Calculations on ordered SiSbTe0.5S2.5 (P1) with HSE06+D3(BJ) yield an absorption edge at α = 10 μm⁻¹ of 2.211 eV, a reflectance at 589 nm of 35.30 %, an optical constant n at 589 nm of 3.891, an extinction coefficient κ (λ = 589 nm) of 0.364, an optical constant n at 193 nm of 1.463 and an extinction coefficient κ (λ = 193 nm) of 1.721.

Calculations on the (110) surface plane of Sr2Ru3O8 (C2/m) (film thickness 5.4 Å) with MACE-MPA-0 (machine-learned potential) yield a specific surface energy of 0.83 J/m².

With r²SCAN, we obtain for neutral V(Al) (site 2 of 2) in Sc5Al3 (P4/mmm) (supercell of 32 atoms) an average DOS within approximately ±0.4 eV of the Fermi level of 0.902 states/eV per atom.

With MACE-MPA-0 (machine-learned potential), we obtain for InNiF6 (R-3) a C44 of 39.83 GPa, a ν_VRH of 0.059, a vL (polycrystal) of 4.009 km s⁻¹, a polycrystalline shear wave velocity of 2.744 km s⁻¹ and a θD from the mean sound velocity of 367.6 K.